a bilayer of GaSe-type GaInS2 (S-Ga-In-S from the bottom) on GaSe-type GaInS2 (S-In-Ga-S from the bottom) in AbbA CbbC stacking (sites lettered from the bottom, anions in capitals) was studied in rev-vdW-DF2 (remark: not checked against measurements), where its E_rel vs. AbbA BaaB stacking equals -4.91 meV per unit cell, its interlayer separation measured between the facing planes of atoms equals 3.010 angstrom, its rigid-layer shear (C) mode frequency equals 17.0 cm^-1 and its rigid-layer breathing mode frequency equals 26.6 cm^-1.
Within r²SCAN+rVV10, a bilayer of GaSe-type GaInS2 (S-Ga-In-S from the bottom) on GaSe with its upper layer shifted 5/6 of the cell's long diagonal from AbbA AccA stacking (sites lettered from the bottom, anions in capitals, strained to a common lattice, AbbA BaaB is at 1/3) (remark: not checked against measurements) is found to have an E_rel vs. AbbA BaaB stacking of 44.94 meV per unit cell, an interlayer separation measured between the facing planes of atoms of 3.606 angstrom and a potential step ΔV (upper minus lower vacuum) of -372.5 mV.